Computed values

1. H/Si(111) at a coverage of one H on every top-layer Si atom, etch step (*Si)3SiBr + Br2(g) → (*Si)2SiBr2 + *SiBr (Br2 breaking the Si-Si back bond), periodic slab with a lateral area of 1.15 nm²: HSE06-D3(BJ)//r2SCAN+rVV10 (remark: not checked against measurements) adsorption energy before reaction (negative if bound) -0.36 eV